DFT results

r2SCAN run on Ga2MoTi2(100) surface [P4/mbm], slab thickness = 13.5 Å finished: N(E) within ~0.2 eV of EF = 0.860 states/eV per atom
r2SCAN+rVV10 run on Ge2Bi2Se5 [P-3m1], isolated sheet, layer number N = 1 finished: mean NN distance = 2.825 Å, height difference Δz between the highest and lowest atoms = 13.51 Å, lattice constant a = 4.055 Å
AM05 run on Co4IrTi [F-43m] finished: N(E) within ~0.4 eV of EF = 1.299 states/eV per atom, spin polarisation of the electronic states near the Fermi level = -54.91 %, maximum local spin moment = 1.495 Bohr magnetons
WC run on Ga5PAs3Sb [R3m], (11-20) surface, 4.0 Å film finished: ionization energy = 5.2 eV
HSE12 run on RuZr3O(110) surface [Cmcm], slab thickness = 12.6 Å finished: work function φ = 3.3 eV
mBEEF run on CuRa2PoO6 [Fm-3m], neutral Po_Cu center, 40-atom host supercell, chemical potentials taken from the elemental phases (remark: doubtful: it includes the strain energy of another functional's geometry) finished: E_f = -3.0 eV
PBEsol run on Zn5SeTe4 [I-4m2], (100) surface, 8.5 Å film finished: ionization energy = 5.2 eV
HSE06 run on hafnium germanate [P21212], neutral Ge_Hf center, periodic cell with 24 atoms finished: calculated widest band gap in the vicinity of the Fermi level = 4.165 eV, calculated E_gap (HOMO-LUMO) = 4.165 eV
r2SCAN run on Ni8PtFe3 [P2/m], neutral Pt_Ni center (site 5 of 5), periodic cell with 24 atoms finished: N(E) within ~0.4 eV of EF = 0.627 states/eV per atom, spin polarisation of the electronic states near the Fermi level = -56.45 %, total spin moment per cell = 30.72 Bohr magnetons, maximum local spin moment = 3.189 Bohr magnetons
rMS-RPBEl run on NiCuSrP2 [I-4m2] finished: calculated band gap = 0.0 eV
SevenNet-0 (machine-learned potential) run on AlSbSe4 [C2/m], neutral Al_i center, 36-atom host supercell, chemical potentials taken from the elemental phases (remark: doubtful: it includes the strain energy of another functional's geometry) finished: E_f = -2.0 eV
vdW-DF run on Rh2CrSe4 [P-1], Mn_Rh center, substituted fraction x = 1/8 finished: N(E) within ~0.4 eV of EF = 0.441 states/eV per atom, spin polarisation of the electronic states near the Fermi level = 2.43 %, total spin moment per cell = 4.473 Bohr magnetons, maximum local spin moment = 4.091 Bohr magnetons
HSE12s+SOC run on LaPtPdIn [R3m], (11-20) surface, 4.6 Å film (remark: doubtful) finished: N(E) within ~0.2 eV of EF = 0.362 states/eV per atom
PBEsol run on Nb2Ti2CN3(110) surface [P4mm], slab thickness = 8.7 Å finished: specific surface energy = 1.5 J/m^2
WC run on Au3Ca2Sr [P4/mmm] finished: atomic volume = 24 Å3/atom
r2SCAN run on Ti5HfC3 [C2/m], neutral Va_C center (site 1 of 4), periodic cell with 36 atoms finished: N(E) within ~0.4 eV of EF = 0.656 states/eV per atom
PBEsol+D3(BJ) run on Lu3LaO6 [Cm] (remark: doubtful: it includes the strain energy of another functional's geometry) finished: E_form = -3.7 eV/atom
r2SCAN+rVV10 run on Co4FeCuSe8 [I-4m2] (remark: not the ground state) finished: N(E) within ~0.4 eV of EF = 0.360 states/eV per atom, spin polarisation of the electronic states near the Fermi level = -13.40 %, maximum local spin moment = 3.283 Bohr magnetons
PBEsol run on Ta3YN6 [P21/m], P_N center (site 6 of 6), substituted fraction x = 1/24 finished: substitution energy E_sub = 3.6 eV
LDA run on Ta2Te3, isolated sheet (remark: doubtful) finished: N(E) within ~0.4 eV of EF = 0.420 states/eV per atom
r2SCAN run on InGa4P4Sb [Imm2] finished: atomic volume = 23 Å3/atom
r2SCAN run on WMoS4, sheet finished: E_vac − E_CBM = 4.3 eV
r2SCAN+D3(BJ) run on VSe5 [Cmcm] finished: spin polarisation of the electronic states near the Fermi level = 42.31 %, maximum local spin moment = 1.285 Bohr magnetons
SG4 run on ZnCu14Ge [Amm2] finished: N(E) within ~0.4 eV of EF = 0.310 states/eV per atom
r2SCAN run on GaIr3Y2 [R-3m], Zn_Ga center, substituted fraction x = 1/4 finished: lattice constant a = 5.536 Å, c = 12.08 Å, mean dopant–neighbour distance over the 6 closest atoms = 2.582 Å, relative change in mean atomic volume = -0.160 %
LDA run on AsSeCl [P3m1], isolated sheet, layer number N = 1 finished: directional harmonic mean hole mass ⟨1/mh*⟩⁻¹ = 0.813 m0
r2SCAN run on stannite HgCu2GeS4 [I-42m], Si_Cu center, with 10% silicon finished: lattice constant a = 5.474 Å, c = 10.82 Å, mean dopant–neighbour distance over the 4 closest atoms = 2.155 Å, relative change in mean atomic volume = 1.764 %
r2SCAN+SOC run on ordered Sr0.25Ca0.75Au [P4/mmm], neutral H_i center, periodic cell with 32 atoms finished: N(E) within ~0.4 eV of EF = 0.524 states/eV per atom
r2SCAN run on SrPd2InSn [P4/nmm], (100) surface, 7.0 Å film finished: work function φ = 3.7 eV
LDA run on Li4Ba2SrCaBi4 [C2/m] finished: atomic volume = 28 Å3/atom
r2SCAN+rVV10 run on Y3PdCu2 [P4/mmm], (110) surface, 9.7 Å film finished: N(E) within ~0.2 eV of EF = 0.809 states/eV per atom
r2SCAN+D3(BJ) run on Al2GaN2P(11-20) surface [P3m1], slab thickness = 8.3 Å finished: calculated band gap = 0.9 eV